## monoclinic PbLa$_{3}$Sb$_{4}$Se$_{4}$S$_{8}$ [Pm], (10$\bar{1}$) surface
r2SCAN+rVV10 results
surface energy: 0.39 J/m2

## monoclinic Ba$_{2}$CBi [Cc]
DFT (r2SCAN) results
bulk modulus: 25 GPa